Computed values

Crystal & Theory & Remark & Rate per path of hopping in the easiest direction (25 °C) [s⁻¹] & Rate per path of hopping in the easiest direction (100 °C) [s⁻¹] & Rate per path of hopping in the easiest direction (250 °C) [s⁻¹] & Rate per path of hopping in the easiest direction (400 °C) [s⁻¹] \\
\hline
single Cu adatom on 1 ML pseudomorphic Ru/Pt(111) & transition-state theory on r2SCAN+rVV10 with PBEsol's prefactor & not checked against measurements; the program warned about an electronic state; the slab's magnetism may be an artefact; the added element's arrangement is assumed & 2.4e+09 & 9.9e+09 & 4.9e+10 & 1.2e+11 \\